Computed values

Task: estimate the r2SCAN+rVV10 result for the reaction HfCp2Me2 → C12H15Hf* + H* (by C-H scission; HfCp2Me2 = bis(cyclopentadienyl)dimethylhafnium) at a full inhibitor layer of pyridine (bound by pyridine → pyridine*; 2.5 per nm²), less one molecule per cell, on clean Ru(0001) surface (1.57 nm² periodic slab model).
Answer: Bader charge of the reacting Ru atom at the transition state 0.05 e, Bader charge of the reacting C atom at the transition state -0.33 e and Bader charge of the reacting H atom at the transition state -0.03 e